[HSE] PbHg4S5 [I4/mmm], at 1 GPa: density of electronic states g(E) within roughly 0.2 eV on either side of the Fermi level = 0.145 states/eV per atom
[GGA-PBEsol] Zr3TaC2N2 [R-3m], +2% biaxial strain in the (0001) plane, other dimensions held: density of electronic states g(E) within roughly 0.2 eV on either side of the Fermi level = 0.306 states/eV per atom, energy relative to the unstrained structure = 18.05 meV per atom, average of the two in-plane principal stresses (tension taken as positive) = 11.93 GPa
[MS1] CoNi4Al5 [#156]: density of electronic states g(E) within roughly 0.2 eV on either side of the Fermi level = 0.535 states/eV per atom, spin polarization near the Fermi level = -21.88 %, largest local spin magnetic moment μ_spin = 1.523 μ_B
[r²SCAN] TaW3 [#71], +3% (100) biaxial strain, out-of-plane dimension fixed: density of electronic states g(E) within roughly 0.2 eV on either side of the Fermi level = 0.389 states/eV per atom, average Fermi velocity = 7.052 10⁵ m/s, energy relative to the unstrained structure = 57.61 meV per atom, average of the two in-plane principal stresses (tension taken as positive) = 17.61 GPa
[HSE06+D3(BJ)] HfTaSTe3 [#156]: density of electronic states g(E) within roughly 0.2 eV on either side of the Fermi level = 0.461 states/eV per atom
[GGA-PBEsol] CoCuAl2 [I4/mmm]: density of electronic states g(E) within roughly 0.2 eV on either side of the Fermi level = 0.488 states/eV per atom
[r²SCAN] HfCu2 [#139], at the lattice parameters of HfAu2: density of electronic states g(E) within roughly 0.2 eV on either side of the Fermi level = 0.578 states/eV per atom, average Fermi velocity = 2.698 10⁵ m/s
[GGA-PBEsol] Ti4C2AsSe [#187]: density of electronic states g(E) within roughly 0.2 eV on either side of the Fermi level = 0.459 states/eV per atom
[GGA-PBEsol] Ag8Cu [#12], (100) biaxial strain, ε = +1.5%: density of electronic states g(E) within roughly 0.2 eV on either side of the Fermi level = 0.250 states/eV per atom, energy relative to the unstrained structure = 4.033 meV per atom, average of the two in-plane principal stresses (tension taken as positive) = 2.765 GPa
[AM05+SOC] Co3CuAl4 [P3m1]: density of electronic states g(E) within roughly 0.2 eV on either side of the Fermi level = 0.869 states/eV per atom, largest local spin magnetic moment μ_spin = 1.386 μ_B, maximum absolute site-resolved orbital moment m_orb = 0.073 μ_B
[HSE03] NiCuPt [#74], under 4.5 GPa pressure: density of electronic states g(E) within roughly 0.2 eV on either side of the Fermi level = 0.292 states/eV per atom, spin polarization near the Fermi level = -22.28 %, largest local spin magnetic moment μ_spin = 0.824 μ_B
[LDA] Nb6MnMg [#200] (remark: doubtful): density of electronic states g(E) within roughly 0.2 eV on either side of the Fermi level = 0.767 states/eV per atom